Computed values

crystal & symmetry & system & functional & remark & result \\
\hline
CoSi$_{2}$(111) (bare, Si-Co-Si termination) & - & C atom (bonded to 2 H, C and Al; one of 2 alike) of intact adsorbed AlEt3, θ = 0.91 nm⁻² & r2SCAN on r2SCAN+rVV10 geometries & at best metastable, as a reacted form is lower & Q$_{Bader}$ of C (ground state) -0.61 e; Bader charge on C in the core-hole state, including the charge of the hole -1.29 e; number of electrons gained by the adsorbate on core-hole formation from Bader analysis, which overestimates the charge transfer 0.41 \\
P21/c monoclinic phase of HfO$_{2}$ with Si dopants occupying 6.25% of cation sites & - & no applied stress, one SQS realization with cell contents Hf$_{30}$Si$_{2}$O$_{64}$ & DFT-LDA & - & average clamped static dielectric constant 17.3; lowest principal static dielectric constant at constant strain 15.0; intermediate principal component of the static permittivity tensor (clamped) 17.6; largest principal static ε$_{r}$ at constant strain 19.5 \\
gaseous Ru(N2) & - & name: (dinitrogen)ruthenium & r2SCAN-D4//ωB97X-D3(BJ) & not checked against measurements & vertical ionisation energy (VIE) 7.49 eV; AIE 7.46 eV; vertical electron affinity (VEA) 1.04 eV; adiabatic electron affinity 1.16 eV; vertical electron detachment energy of the anion 1.13 eV \\
In adatom on free-standing 1H-MoS$_{2}$ monolayer with a MoS_3 vacancy cut from the upper face, one Mo removed with three of its S neighbours & - & - & RPBE on r2SCAN+rVV10 geometries & not checked against measurements; leaving the opening costs more & crossing barrier from the upper face to the lower face, with the landed adatom as initial state 0.84 eV; out-of-plane diffusion barrier across the sheet from the bottom side, from the landing site 0.82 eV \\
α-quartz SiO$_{2}$ & - & $\mathrm{F_{O}}$–$\mathrm{P_{Si}}$ center, charge -1, spin 1/2, about C1 symmetry, nucleus: O with 1 Si at 1.60 Å and 1 P at 1.74 Å, 1.74 Å from the atom with the most spin & r2SCAN on HSE06 geometries & this charge is never the stable one & ¹⁷O nuclear quadrupole coupling e²Qq/h -5.90 MHz; spin density integrated over the atom's Voronoi cell 0.122 electrons \\
amorphous InGaZnO$_{4}$ cooled from the melt at 270 K/ps & - & Zn atom (bonded to 4 O; 2.51 Å from the defect) at interstitial H (charge -1; as a hydroxyl; nearest metals Zn at 2.4 Å, Zn at 2.5 Å, Ga at 2.5 Å, Zn at 2.9 Å and Zn at 3.1 Å) & LAK on r2SCAN geometries & such values missed their lab check; a learned potential made the glass; metals trap two of the electrons, and in HSE06 such forms are almost never as stable as charge +1 & C_Q (e²qQ/h) of ⁶⁷Zn 20.6 MHz \\
β-Si$_{3}$N$_{4}$ & - & point defect $\mathrm{C_{i}}$, net spin moment: 0 μB for charge +4, 1 μB for charge +3 & HISS & an unsure charge correction; this method missed its lab check & transition level (+4/+3) above E$_{v}$ 0.51 eV; transition level (+4/+3) below E$_{c}$ 6.12 eV \\
Ge(100)-(2×1), with one OH and one H on each dimer, and every OH on the same side of the row & - & adsorbed product of the step O-H* + SiH3(NiPr2) → O-SiH3* + HNiPr2, coverage 0.78 per nm² & r2SCAN on r2SCAN+rVV10 geometries & the product may have lower forms & adsorbate-induced VL shift vs. the surface before adsorption 0.09 eV \\
bare, unpassivated (10$\bar{1}$0) AlN & - & surface N atom (bonded to 2 Al, and to C of the adsorbate; 0.1 Å above the adsorbate-free surface's top heavy atom) beside reacted CF2 (split into CF (on Al and N) and F (on Al)), θ = 1.08 nm⁻² & HSE06 ΔSCF on r2SCAN+rVV10 geometries & its lab check passed, but had no case like this; other products may be lower & N 1s binding energy (referenced to the vacuum level of the adsorbate-free surface, calibrated to one measured line) 402.64 eV; ΔBE(N 1s) vs. the substrate peak 1.52 eV \\
monoclinic ZrO2 & P21/c & C on O's site, charge +3, spin 1/2, on the O site with 3 Zr at a mean 2.09 Å, about C1 symmetry, nucleus: Zr with 6 O at 2.06 to 2.21 Å and 1 C at 2.33 Å, 2.33 Å from the atom with the most spin & PBEsol on HSE06 geometries & the isotropic part is numerically unsure by about 3 MHz; the isotropic part lacks core polarization & ⁹¹Zr Fermi contact term A$_{iso}$ 4.62 MHz \\
first intermediate in the aqueous cleavage of the Si-H bond of Si(OSiH3)3-H (a cluster model of silicon's native oxide) by H2F3⁻ & - & 3 further explicit waters, etchant at 1 mol/L, associative path; at this point: adduct & B3LYP-D4/C-PCM & - & silicon–hydrogen separation along the bond to the leaving group 1.473 Å; silicon–fluorine distance in the new bond 1.780 Å; angle between the newly formed bond and the leaving-group bond 88 ° \\
thermal ALD of MoSi$_{2}$ on Si-terminated tetragonal MoSi$_{2}$(112) using MoBr$_{4}$ and then SiH$_{3}$Cl & - & doses: 10 Pa for 2 s then 100 Pa for 10 s, with 5 s purges & a mean-field microkinetic model on rev-vdW-DF2 (worse than guessing on published processes) & this model missed its lab check; growth from the precursor alone may be false; some by-products' volatility is assumed; no growth of MoSi2; that may be false, as this functional puts deposition too far uphill & net Mo GPC at 100 °C 0.00 atoms/nm²; net Si GPC at 100 °C 0.00 atoms/nm² \\
amorphous Ta$_{2}$O$_{5}$ with 4.7×10¹⁴ OH/cm² & - & reaction O-H* + Zr(NMe2)4 → O-Zr(NMe2)3* + HNMe2 (first ligand exchange), 1.27 nm² supercell & r2SCAN+rVV10 & one patch of a glass that a learned potential made & transition-state Bader charge of the reacting H atom 0.60 e; transition-state Bader charge of the reacting Zr atom 2.43 e; transition-state Bader charge of the reacting N atom -1.21 e \\
gas-phase reaction MoF5Cl → MoF5 + Cl & - & - & PBE0-D3(BJ) & - & bond-breaking enthalpy at 298 K 201.1 kJ mol⁻¹; entropy of reaction at 298 K and 1 bar 153 J/(mol K) \\
TaBr* dissociation to Ta* and Br* on the Si-terminated TaSi$_{2}$(10$\bar{1}$2) surface & - & - & rev-vdW-DF2 & this method puts whole depositions too far uphill & ΔE$_{rxn}$ (species adsorbed separately) 1.18 eV \\
CuAu-I ordered InGaAs2 & P-4m2 & Si on Ga's site, In and Ga in alternate (001) planes (the real alloy is mostly random), charge +1 & r²SCAN & such values missed their lab check, which had only other elements; one k-point can split like atoms by about 0.3 eV & initial-state Ga 2p core-level binding-energy shift relative to the perfect crystal, averaged over 4 atoms 4.1 Å from the defect center 0.30 eV; initial-state In 3d core-level binding-energy shift relative to the perfect crystal, averaged over 7 atoms 4.2 Å from the defect center 0.27 eV \\
Pca2₁ ZrO$_{2}$ with 3.12% Gd on cation sites and 1.56% F on anion sites & - & stress-free, one Zr$_{31}$GdO$_{63}$F SQS, homogeneous ferroelectric reversal along the tetragonal-mediated path & HSE06 on r2SCAN+rVV10 geometries & 4f levels left out & theoretical bandgap energy (at the transition state) 5.8 eV \\
fourth transition state in the aqueous cleavage of the Si-O bond of SiF3-OSi(OH)3 (a cluster model of SiO2) by H2SO4 & - & 3 further explicit waters, etchant at 1 mol/L, its parts already together, associative path; at this point: Si-O breaks & B3LYP-D4/C-PCM & - & silicon–oxygen separation along the bond to the leaving group 3.094 Å; magnitude of the imaginary wavenumber 39 cm-1 \\
Sn replacing Al at the (211) twin in θ CuAl$_{2}$ & - & ground-state solute position, one solute per 0.74 nm² of boundary & r²SCAN & - & nearest Cu neighbor distance of the Sn solute 2.60 Å; nearest Al neighbor distance of the Sn solute 2.81 Å; Bader partial charge of the Sn impurity atom -0.43 e; Voronoi volume V$_{V}$ of solute Sn 18.0 Å³ \\
polar o-phase (Pca21) Hf$_{0.5}$Zr$_{0.5}$O$_{2}$ (001) film with 6 layers of metal ions and vacuum on both sides & - & polar axis c, Hf and Zr in alternate planes, 1×2 cell, with 2 × (OH⁻ added on the positive face and H⁺ added on the negative face), doped with 1 Ti for Hf per 53 Å² cell, dopants in the outermost cation layer at the polarization's negative face & r2SCAN on r2SCAN+rVV10 geometries & not checked against measurements; sensitive to the arrangement of H & change in E$_{vac}$(positive polar face) − E$_{vac}$(negative polar face) due to doping -1.33 eV \\
gas-phase ligand exchange SiH(N(CH3)2)3 + AlH3 → SiH2(N(CH3)2)2 + AlH2(N(CH3)2) & - & - & ωB97M-V//ωB97X-D3(BJ) & not checked against measurements; the saddle lies below the separated products & activation enthalpy at 298 K relative to the separated reactants on the singlet surface -56.5 kJ mol⁻¹ \\
a-Ga-Zn-O (cation ratio Ga:Zn = 1:5) & - & 10 O atoms (those within 4 Å of the defect) at an O vacancy holding one H (charge -1; as H on metal; the missing O was bonded to 4 Zn; nearest metals Zn at 1.7 Å, Zn at 2.1 Å, Zn at 2.2 Å, Zn at 2.7 Å and Ga at 3.1 Å) & r²SCAN & not checked against measurements; a learned potential made the glass; it may ionize in a larger cell; metals trap two of the electrons, and in HSE06 such forms are almost never as stable as charge +1; without the cell's charged background, about 0.2 eV higher per unit of positive charge & average initial-state O 1s BE shift vs. the same atoms in the defect-free cell -0.14 eV \\
NiAl & Pm-3m & free-standing 1.07 nm thick (111) film, 13 atomic layers, both faces Al-terminated, 300 K, current along [1-21] & RPBE on rescaled r2SCAN geometries & not checked against measurements & conductance per unit width in the ballistic limit 9.89 G₀/nm; ballistic conductance per unit cross-sectional area 0.701 ×10¹⁵ S/m²; ballistic G/A as a fraction of the bulk value 0.691; bulk-normalized conductivity (CRTA, same τ as bulk) 0.712 \\
first transition state in the aqueous cleavage of the Si-O bond of Si(OH)2-O in the ring Si(OH)2O(SiH2O) (a cluster model of strained SiO2) by acid hydrolysis with H3O⁺ & - & 3 further explicit waters, etchant at 1 mol/L, associative path; at this point: Si-O forms & ωB97M-V/SMD//B3LYP-D4 & - & Si–O(leaving group) Wiberg bond index 0.63; intrinsic atomic orbital (IAO) charge on the Si center 1.92 e; IAO partial charge of the leaving oxygen atom -1.01 e; Wiberg bond index (WBI) for the incipient Si–O bond 0.09 \\